Calculated properties

With HSE06+D3(BJ), we obtain for monoclinic V2MgBr6 in C2/m (remark: not the ground state) an average volume per atom of 24.8 Å³ per atom.